Y2Sc2CSn2 in I4/mmm by OFR2 (remark: doubtful: it includes the strain energy of another functional's geometry) -> ΔH_f -1.0 eV atom⁻¹